Computed values

orthorhombic Pt2Nb3Ti3 (space group Pmm2, no. 25); GGA-PBEsol; lowest ω_opt(Γ) (< 0 if imaginary) 105.4 cm⁻¹
Hf3TiRh4Si4 (space group P-1); GGA-PBEsol; average DOS within approximately ±0.4 eV of the Fermi level 0.638 states/eV per atom; configurational energy (Pm ordering taken as zero) 0.457 meV/atom
tetragonal Ni3CoPd2Pt2Mn4 (space group I4mm, no. 107); LDA; computed bandgap energy 0.00 eV
trigonal SiSe2 (space group P-3m1, no. 164), uniaxial strain ε = -1% along [11-20]; HSE06+D3; average strain perpendicular to the loading direction 0.238 %